DFT results

Ti4CN3 (Pm-3m), neutral C monovacancy (V_C), C-rich growth conditions by DFT-r2SCAN -> unrelaxed defect formation energy 1.25 eV, change in total magnetic moment 0.0 Bohr magnetons
Sb4P6Se18 (P21/c), P monovacancy (V_P), 4e (0.25, 0.65, 0.69) by r²SCAN+rVV10 with HSE06 band edges -> emission linewidth at room temperature for electron capture by the 0 charge state 0.42 eV